Simulation summary

PBEsol on HSE06 geometries predicts that Mg at the Sn position in rutile tin dioxide (charge 0, spin 1, about C2v symmetry, nucleus: Sn with 6 O at 2.05 to 2.08 Å, 4.82 Å from the atom with the most spin, mean of 4 alike) (remark: not a gapped ground state in this method; the isotropic part lacks core polarization) has a ¹¹⁹Sn isotropic hyperfine parameter of 14.7 MHz and a ¹¹⁹Sn dipolar hyperfine coupling T (A∥ = a_iso + 2T) of -0.07 MHz.